Calculated properties

PBEsol on HSE06 geometries run on bixbyite indium oxide, chromium-on-indium substitution, charge +1, spin 1, on the In site with 6 O at a mean 2.19 Å, about C2 symmetry, nucleus: O with 1 Cr at 1.91 Å and 3 In at 2.26 to 2.32 Å, 1.91 Å from the atom with the most spin, mean of 2 alike finished: ¹⁷O hyperfine coupling (Axx + Ayy + Azz)/3 = 1.48 MHz, ¹⁷O dipolar hyperfine coupling T (A∥ = a_iso + 2T) = 3.71 MHz, ¹⁷O quadrupole coupling constant = -3.73 MHz, net unpaired spin inside the atomic Voronoi polyhedron = -0.005 electrons
r2SCAN on HSE06 geometries run on monoclinic hafnium oxide, molybdenum interstitial, charge -3, spin 1/2, about C1 symmetry, nucleus: O with 4 Hf at 2.11 to 2.25 Å, 3.63 Å from the atom with the most spin (remark: this charge is never the stable one; in a test radical the isotropic part was over 25% off the all-electron value) finished: ¹⁷O hyperfine coupling (Axx + Ayy + Azz)/3 = -11.0 MHz, ¹⁷O dipolar hyperfine coupling T (A∥ = a_iso + 2T) = -2.59 MHz
r2SCAN on HSE06 geometries run on alpha-alumina, germanium-on-aluminum substitution, charge -2, spin 1/2, about C3 symmetry, nucleus: O with 3 Al at 1.80 to 1.88 Å and 1 Ge at 2.05 Å, 2.05 Å from the atom with the most spin, mean of 3 alike (remark: this charge is never the stable one; in a test radical the isotropic part was over 25% off the all-electron value) finished: ¹⁷O hyperfine coupling (Axx + Ayy + Azz)/3 = 7.25 MHz, ¹⁷O dipolar hyperfine coupling T (A∥ = a_iso + 2T) = -3.48 MHz
DD-PBE0 on HSE06 geometries run on α-quartz silica in P3221, hydrogen interstitial neighboring an arsenic-on-silicon substitution, charge -1, spin 1/2, about C1 symmetry, nucleus: O with 1 Si at 1.58 Å and 1 As at 1.92 Å, 1.92 Å from the atom with the most spin (remark: this charge is never the stable one) finished: ¹⁷O hyperfine coupling (Axx + Ayy + Azz)/3 = -17.3 MHz, ¹⁷O dipolar hyperfine coupling T (A∥ = a_iso + 2T) = -14.4 MHz, net unpaired spin inside the atomic Voronoi polyhedron = 0.086 electrons
DD-PBE0 on HSE06 geometries run on InGaZnO4 in P2/m, Sn on Ga's site next to interstitial F, Ga and Zn ordered in rows, charge +1, spin 1/2, about Cs symmetry, nucleus: O with 2 Ga at 1.81 to 2.01 Å, with the most spin finished: ¹⁷O hyperfine coupling (Axx + Ayy + Azz)/3 = -34.5 MHz, ¹⁷O dipolar hyperfine coupling T (A∥ = a_iso + 2T) = -88.0 MHz, ¹⁷O quadrupole coupling constant = -7.96 MHz, net unpaired spin inside the atomic Voronoi polyhedron = 0.535 electrons
HSE06 hybrid DFT run on magnesium oxide (MgO) in Fm-3m, magnesium-site vacancy, charge -1, spin 1/2, about C4v symmetry, nucleus: O with 6 Mg at 2.08 to 2.15 Å, 2.93 Å from the atom with the most spin, mean of 4 alike (remark: HSE06, which gave the structure, may spread the hole too far) finished: ¹⁷O hyperfine coupling (Axx + Ayy + Azz)/3 = -2.09 MHz, ¹⁷O dipolar hyperfine coupling T (A∥ = a_iso + 2T) = -4.89 MHz, ¹⁷O quadrupole coupling constant = -0.69 MHz, electric field gradient asymmetry parameter = 0.61, net unpaired spin inside the atomic Voronoi polyhedron = 0.027 electrons, s-orbital spin population in the atom's PAW sphere = 0.001 electrons
DD-PBE0 on HSE06 geometries run on β-gallium oxide, gallium-site vacancy neighboring a fluorine-on-oxygen substitution, charge +1, spin 3/2, on the Ga site with 4 O at a mean 1.84 Å and the O site with 3 Ga at a mean 1.91 Å, about Cs symmetry, nucleus: O with 3 Ga at 1.85 to 1.96 Å, 2.53 Å from the atom with the most spin, mean of 2 alike (remark: the ground state is unsure) finished: ¹⁷O hyperfine coupling (Axx + Ayy + Azz)/3 = -7.89 MHz, ¹⁷O dipolar hyperfine coupling T (A∥ = a_iso + 2T) = -4.94 MHz, ¹⁷O quadrupole coupling constant = 4.62 MHz, net unpaired spin inside the atomic Voronoi polyhedron = 0.080 electrons
r2SCAN on HSE06 geometries run on HfZrO4 in Pc, Cu on Hf's site, polar orthorhombic phase, Hf and Zr in alternate (001) planes, charge -2, spin 1/2, about C1 symmetry, nucleus: O with 1 Cu at 1.99 Å, 1 Hf at 2.08 Å and 1 Zr at 2.09 Å, 1.99 Å from the atom with the most spin, mean of 2 alike (remark: in a test radical the isotropic part was over 25% off the all-electron value) finished: ¹⁷O hyperfine coupling (Axx + Ayy + Azz)/3 = -43.8 MHz, ¹⁷O dipolar hyperfine coupling T (A∥ = a_iso + 2T) = -13.6 MHz
r2SCAN on HSE06 geometries run on monoclinic zirconia, tin-on-zirconium substitution, charge +1, spin 1/2, about C1 symmetry, nucleus: O with 3 Zr at 2.05 to 2.22 Å, 2.65 Å from the atom with the most spin (remark: in a test radical the isotropic part was over 25% off the all-electron value) finished: ¹⁷O hyperfine coupling (Axx + Ayy + Azz)/3 = -18.4 MHz, ¹⁷O dipolar hyperfine coupling T (A∥ = a_iso + 2T) = -17.7 MHz
r2SCAN on HSE06 geometries run on wurtzite zinc oxide in P63mc, oxygen interstitial, charge +1, spin 1/2, about C1 symmetry, nucleus: O with 4 Zn at 1.93 to 1.98 Å, 2.86 Å from the atom with the most spin (remark: in a test radical the isotropic part was over 25% off the all-electron value) finished: ¹⁷O hyperfine coupling (Axx + Ayy + Azz)/3 = -7.25 MHz, ¹⁷O dipolar hyperfine coupling T (A∥ = a_iso + 2T) = -4.93 MHz
DD-PBE0 on HSE06 geometries run on anatase (titanium dioxide), yttrium-on-titanium substitution, charge +1, spin 1, about D2d symmetry, nucleus: O with 3 Ti at 1.92 to 1.99 Å, 2.68 Å from the atom with the most spin, mean of 8 alike (remark: a lower, rearranged state exists) finished: ¹⁷O hyperfine coupling (Axx + Ayy + Azz)/3 = -4.52 MHz, ¹⁷O dipolar hyperfine coupling T (A∥ = a_iso + 2T) = -3.62 MHz, net unpaired spin inside the atomic Voronoi polyhedron = 0.042 electrons
DD-PBE0 on HSE06 geometries run on tetragonal SrTiO3 in I4/mcm, vacancy of Sr next to interstitial H, charge 0, spin 1/2, about C1 symmetry, nucleus: O with 2 Ti at 1.90 to 2.06 Å and 2 Sr at 2.56 to 2.72 Å, 2.66 Å from the atom with the most spin (remark: this charge is never the stable one; some of the distortion may be the host's own) finished: ¹⁷O hyperfine coupling (Axx + Ayy + Azz)/3 = -9.03 MHz, ¹⁷O dipolar hyperfine coupling T (A∥ = a_iso + 2T) = -13.1 MHz, ¹⁷O quadrupole coupling constant = -1.88 MHz, net unpaired spin inside the atomic Voronoi polyhedron = 0.078 electrons